compound	symmetry	system	theory	remark	result
NbGaF6	P312, #149	neutral F vacancy (V_F), 24-site supercell	HSE06	doubtful: differences from other cells or methods may come from unequal k-meshes, smearings or other settings	largest single-site spin moment (m_max) 0.527 μ_B
PtSbSe	P3m1, #156	As-for-Sb substitution (As_Sb), on 1 of 9 sublattice sites	r²SCAN	-	substitution energy E_sub 0.19 eV
NbVGe2Sb2	P4mm, #99	neutral vanadium on the Nb site, 24-atom host supercell, chemical potentials taken from the elemental phases	r2SCAN+D3(BJ)	-	E_f 0.73 eV
Hf5C4N	C2/m	(100) surface, 18.7 Å film	PET-MAD-S 1.6 (machine-learned potential)	-	γ_surf 4.27 J/m^2
PdPtSb2	P-3m1, #164	neutral H in an interstitial position (H_i), 36-atom host supercell, chemical potentials taken from the elemental phases	PBEsol	-	E_f 0.92 eV
Mg2Pb2SnS5	R3m, #160	-	HSE06	-	calculated width of the largest electronic gap close to EF 0.772 eV; calculated HOMO-LUMO gap 0.772 eV
IrBi3O7	Cmcm, #63	N-for-O substitution (N_O) (site 2 of 4), on 1 of 28 sublattice sites	HSE06	-	substitution energy E_sub 1.63 eV
Cs2Al2P2S	C2/m, #12	neutral P on the S site (P_S), 35-atom host supercell, chemical potentials taken from the elemental phases	r²SCAN	-	E_f 2.71 eV
Ti3Sn	Pm-3m	In substituting for Sn, 1 in 8	HSE06	-	substitution energy E_sub 0.70 eV
Sc3IrRh2Sn3	P-62m, #189	-	LDA	doubtful: it includes the strain energy of another functional's geometry	ΔHf -0.84 eV atom⁻¹
Y2Ge3	Immm	neutral Y vacancy, 25-atom cell, Y-rich	PET-OMat-S (machine-learned potential)	-	E_f 3.82 eV
TiMnIrGe	F-43m, #216	-	PBEsol	-	cell parameter a 5.940 Å; ρ 11.65 g/cm3; mean NN distance 2.572 Å; minimum atomic pair distance r_min 2.572 Å
Ba5SrSO5	Cm, #8	-	r2SCAN+D3(BJ)-ATM	-	V/N 22.3 Å3/atom
Ta2Nb6AsP7	Pm, #6	neutral P vacancy (V_P) (site 1 of 7), 32-atom host supercell, chemical potentials taken from the elemental phases	HSE06	doubtful: it includes the strain energy of another functional's geometry	E_f 4.61 eV
Ga5Al2As7	Imm2, #44	Zn-for-Ga substitution (Zn_Ga) (site 3 of 3), on 1 of 10 sublattice sites	HSE06	-	calculated width of the largest electronic gap close to EF 1.583 eV; calculated HOMO-LUMO gap 0.000 eV
Ca2Al3Si4	P2_1, #4	Mg-for-Ca substitution (Mg_Ca) (site 1 of 2), on 1 of 8 sublattice sites	HSE06	-	DOS near EF (about ±0.4 eV) 0.279 states/eV per atom